- GaAlNP [P3m1]: HSE G_VRH 67.50 GPa, Hill-averaged Young's modulus 170.7 GPa, single-crystal elastic constant C11 205.5 GPa, single-crystal elastic constant C12 69.87 GPa, single-crystal elastic constant C13 69.45 GPa, single-crystal elastic constant C33 265.6 GPa
- Li2TlInI4 [P2/m]: r²SCAN+rVV10 calculated minimum direct band gap 2.799 eV
- GeSiO4 [Cmmm]: r²SCAN formation enthalpy -2.4 eV atom⁻¹
- Pb2F2ClBr [P4mm]: PET-MAD-S 1.6 (machine-learned potential) (remark: without LO-TO splitting) highest-frequency Γ mode without LO–TO splitting 280 cm-1
- SiGe3Cl8 [Pm]: LDA electron band mass 0.30 m_e
- cuprous oxide [Pn-3m], [110]–[001] shear strain: +1.5%: GGA-PBEsol E(ε) − E(0) 0.037 meV/atom, shear stress component 0.064 GPa
- ScAgAl [P-6m2]: optB88-vdW atomic volume 19 Å³ per atom
- 2H delafossite YCuO2, +1.6% biaxial strain in (10-10), no Poisson relaxation: PBE0 calculated energy gap 4.7 eV; vs lab value: unstrained YCuO2 (phase not stated): optical gap 3.5 eV
- fluorine [R-3m]: HSE06+D3 (remark: without LO-TO splitting) highest-frequency Γ mode without LO–TO splitting 1100 cm-1
- Tl2MnSnS4 [I-42m]: MACE-MPA-0 (machine-learned potential) formation enthalpy -0.4 eV atom⁻¹
- Ti2Se [P6_3/mmc], same cell size and shape as Hf2Se: PBEsol+DMFT calculated energy gap 0.0 eV
- Sc2TeS [R3m]: BEEF-vdW lowest Γ-point phonon frequency excluding acoustic modes (imaginary reported as negative) 135.7 cm-1
- Zr3Sc2Zn [P4/mmm]: vdW-DF-cx atomic volume 21 Å³ per atom
- Pt2SSe [P-4m2]: PET-OMAD-S (machine-learned potential) lowest Γ-point phonon frequency excluding acoustic modes (imaginary reported as negative) 97.72 cm-1
- InSn [C2/m]: GGA-PBEsol atomic volume 26 Å³ per atom
- Na4SSe [P4/mmm]: PET-MAD-S 1.6 (machine-learned potential) atomic volume 24 Å³ per atom